Computed values

Pt2Sn2TiSe10, neutral Vac_Se center (next to 1 Pt and 2 Sn) in a sheet, 30-atom cell by r2SCAN+D3(BJ)-ATM → work function φ 5.18 eV